Computed values

DFT (LDA) predicts that a sheet of MgCd2Cl6 [C2/m, no. 12] (number of layers: 3) has an average electron effective mass of 0.85 m0.
DFT (LDA) gives ZrHf2Se3S3 [Cm, no. 8] (remark: doubtful) an average electron effective mass of 0.53 m0.